Computed values

With r²SCAN, we obtain for an O atom (bonded to 2 In and 1 Ga; 2.70 Å from the defect) at an O vacancy holding two H (charge 0; as two H on metals; the missing O was bonded to 2 Ga and 1 Zn; nearest metals Ga at 1.9 Å, Zn at 2.1 Å, Ga at 2.2 Å, In at 3.4 Å and Ga at 3.7 Å) in a-InGaZnO4 at a low density of 5.24 g/cm³ (remark: not checked against measurements; a learned potential made the glass; with the core hole its sign may differ) an initial-state O 1s binding-energy shift (relative to its element's mean in the defect-free film) of -0.09 eV and an initial-state O 1s binding-energy shift (relative to the same atom without the defect) of -0.08 eV.